pyrite-type SnO₂ (space group Pa-3), +1% isotropic strain within the (111) plane
functional: CHGNet 0.3.0 (machine-learned potential)
strain energy: 1.904 meV/atom
mean biaxial stress (tension positive): 2.571 GPa

ordered W₀.₅Mo₀.₅S₂ (space group P-6m2), +0.5% isotropic strain within the (0001) plane
functional: LDA
remark: doubtful: it includes the strain energy of another functional's geometry
strain energy: 3.441 meV/atom

Pb2AlNbO6 (space group P4/mmm), +2% uniaxial strain along [110]
functional: PBE
strain energy: 3.717 meV/atom
σ (uniaxial, tension positive): 4.799 GPa

CoAgAl₂ (space group P4/mmm), -2.4% isotropic strain within the (001) plane
functional: PET-OMat-S (machine-learned potential)
strain energy: 4.402 meV/atom
mean biaxial stress (tension positive): -2.585 GPa

CuAgBr₂ (space group R3m), uniaxial ε_[0001] = -3%, ε⊥ = 0
functional: PET-OMat-S (machine-learned potential)
strain energy: 4.559 meV/atom
σ (uniaxial, tension positive): -1.838 GPa

21R-SiC (space group R3m), ε_[1-100] = +1.5%, uniaxial
functional: SevenNet-l3i5 (machine-learned potential)
strain energy: 2.385 meV/atom
σ (uniaxial, tension positive): 4.889 GPa

Bi2Se (space group P-3m1), +0.5% biaxial strain in the (0001) plane
functional: GFN1-xTB (tight binding)
remark: doubtful: it relaxed to a cell whose proportions differ from the given one's by over 8%
strain energy: 0.052 meV/atom
mean biaxial stress (tension positive): 0.191 GPa

ordered Hf₀.₅Zr₀.₅S₂, 2D form, biaxial in-plane strain ε = -1%
functional: PET-MAD-S 1.6 (machine-learned potential)
strain energy: 2.192 meV/atom
mean in-plane 2D stress (positive = tensile): -0.913 N/m

ordered InSe₀.₅S₀.₅ (space group P-3m1), -3% isotropic strain within the (0001) plane
functional: PET-OMAD-S+D3(BJ) (machine-learned potential)
strain energy: 13.76 meV/atom
mean biaxial stress (tension positive): -2.986 GPa

ordered W₀.₅Mo₀.₅N (space group Pmm2), ε_[100] = -1.5%, uniaxial
functional: PET-OMAD-S (machine-learned potential)
strain energy: 2.680 meV/atom
σ (uniaxial, tension positive): -5.845 GPa

In₃P₂As (space group Cc), ε_[001] = +1%, uniaxial
functional: PBEsol
strain energy: 0.617 meV/atom
σ (uniaxial, tension positive): 0.824 GPa

ordered Na₀.₅Li₀.₅TaO₃ (space group R3), ε_[11-20] = -4.5%, uniaxial
functional: PBE
strain energy: 14.61 meV/atom
σ (uniaxial, tension positive): -8.600 GPa